Computed values

| compound | symmetry | system | functional | remark | result |
|---|---|---|---|---|---|
| the gas-phase dissociative ionization e⁻ + GaMe2(NCO) → GaMe2 + NCO⁺ + 2 e⁻ | - | - | CCSD(T)//ωB97X-D3(BJ) | not checked against measurements | thermochemical threshold energy at 0 K 16.46 eV |
| an O vacancy in amorphous In-Zn oxide (In:Zn = 5:1) | - | mean over samples, Fermi level at the conduction band minimum, against ½O2 | HISS | a learned potential made the glass; not checked against measurements | formation energy at the most stable site (charge +2) 1.93 eV; formation energy at the most stable site (charge 0) 2.59 eV |
| breakdown of CH3CHC(O)CHCCHCHC already adsorbed on ruthenium (0001) into CH3CHC(O)CHC* and CHCHC* | - | - | rev-vdW-DF2 | this method missed its lab check | activation barrier from the adsorbed reactant 1.07 eV |
| surface reaction SiF3* → SiF2* + F* on the Si-terminated MnP-type RhSi(011) surface (axes b < a < c) | - | - | harmonic transition-state theory on r2SCAN+rVV10//rev-vdW-DF2 | the same calculation in rev-vdW-DF2 missed its lab check on barriers | log10 of the forward rate constant in s⁻¹ (200 °C) 10.8; log10 of the forward rate constant in s⁻¹ (300 °C) 11.0; log10 of the forward rate constant in s⁻¹ (400 °C) 11.2; log10 of the backward rate constant in s⁻¹ (300 °C, per site at unit coverages) 8.0 |
| Al(CH3)2(ads) → Al(CH3)(ads) + CH3(ads) on mixed-terminated (Al/Sc) Al3Sc(111) | - | - | harmonic transition-state theory on rev-vdW-DF2 | this method missed its lab check on barriers | log10 of the forward rate constant in s⁻¹ (200 °C) 3.7; log10 of the forward rate constant in s⁻¹ (300 °C) 5.2; log10 of the forward rate constant in s⁻¹ (400 °C) 6.3; log10 of the backward rate constant in s⁻¹ (300 °C, per site at unit coverages) 5.6 |
| β-Si3N4 | P6_3/m | Re-on-Si substitution (Re_{Si}), total magnetic moment 2 μB for q = +1 and 1 μB for q = 0 | DD-r2SCAN | such barriers missed their lab check, and real ones can be far lower | classical capture barrier from the configuration-coordinate curves (hole capture at charge 0) 1.80 eV; Marcus capture barrier (hole capture at charge 0) 1.66 eV |
| thiophene adsorbed on bare RuO2(110) | - | coverage 0.85 per nm², intact | r2SCAN+rVV10 | the slab's magnetism is unchecked; the slab's magnetism is probably much exaggerated | net Bader charge on the adsorbate 1.20 e; work function change on adsorption -1.05 eV; magnitude of the adsorbate's Hirshfeld spin moment 0.01 μB |
| gas-phase reaction SnMe3(OEt) → SnMe3(OH) + C2H4 | - | - | ωB97M(2)//PBE0-D3(BJ) | not checked against measurements | activation enthalpy at 298 K (one step) 256.2 kJ/mol |
| pristine (100) surface of TiN | - | MoCl5 adsorbed on a full inhibitor layer of hexanethiol (bound by HexSH → C6H13S* + ½ H2; 5.6 per nm²), less one molecule per cell,, 1.78 nm² of surface per supercell | optB88-vdW//r2SCAN+rVV10 | not checked against measurements; the adsorbed precursor is ionized, so this holds only at about one per cell | molecular adsorption energy (negative if bound) -1.25 eV |
| an isolated pair of neutral Ar and Cd atoms | - | lowest electronic state found, spin-unrestricted | scalar-relativistic Hartree-Fock | unlike r2SCAN's | net number of unpaired spins (0.4 Å apart) 2 |
| cubic Pd | Fm-3m | S interstitial defect (S_{i}), preferred site, S with 6 Pd nearest neighbors, H2S as S source and H2 as by-product | r²SCAN | not checked against measurements; run without spin, though r2SCAN would give the crystal moments | solution energy (without zero-point energy) 0.34 eV; solution energy (with zero-point energy) 0.28 eV |
| NH3 on Si(100)-(2×1) with each dimer atom capped by a single Br | - | undissociated, 0.85 molecules/nm² | ωB97M-V//r2SCAN+rVV10 | not checked against measurements | adsorption energy (negative if bound) -0.19 eV |
| low-density a-InGaZnO4 model with ρ = 4.75 g·cm⁻³ | - | In atom (bonded to 5 O at 2.04 to 2.61 Å), pristine structure from quench run 4 | LAK on r2SCAN geometries | such values missed their lab check, which had only other elements; a learned potential made the glass | quadrupole coupling C_Q of ¹¹⁵In -223 MHz |
| Si vacancy with added 4 H near the interface of nitrided SiO2 on 4H-SiC(11-20) | - | 2.2 Å into the 4H-SiC from interface 1 | HISS | one site in one model; one charge is only metastable; the same calculation in HSE06 missed its lab check | transition level above valence band of 4H-SiC (+2/0) -0.10 eV; transition level above valence band of 4H-SiC (+1/0) -0.29 eV |
| cubic magnesium oxide (MgO) | Fm-3m | Ga-on-Mg substitution (Ga_{Mg}) | HSE | - | distance from the Ga atom to its nearest neighbour, O (charge +1) 2.02 Å; displacement of the Ga atom from the lattice site (charge +1) 0.00 Å; distance from the Ga atom to its nearest neighbour, O (charge -1) 2.30 Å; displacement of the Ga atom from the lattice site (charge -1) 0.00 Å |
| α-Ge | - | C interstitial defect (C_{i}), total magnetic moment 1 μB for q = +1 and 0 μB for q = 0 | r²SCAN | the spin is unsure; such values missed their lab check | emission width at 0 K (electron capture at charge +1) 0.06 eV |